Computed values

Sc5Bi4Te in I4/m, neutral Sc monovacancy (V_Sc) (next to 5 Bi and 1 Te), 30-atom cell, from the pure elements by HSE06 (remark: doubtful: it includes the strain energy of another functional's geometry) -> formation energy 1.8 eV
TiPtS2Se2 in Pm, neutral Pt monovacancy (V_Pt), 24-atom cell, from the pure elements by rev-vdW-DF2 (remark: doubtful: it includes the strain energy of another functional's geometry) -> formation energy 2.3 eV
VB in Pnma, neutral vanadium monovacancy (v_V), 32-atom cell, V-rich by r2SCAN -> formation energy 5.0 eV
Na2CdSnBr6 in R3, neutral antisite Br on the Na sublattice (Br_Na) (site 1 of 2), 30-atom cell, from the pure elements by SCAN+rVV10 (remark: doubtful: it includes the strain energy of another functional's geometry) -> formation energy 3.7 eV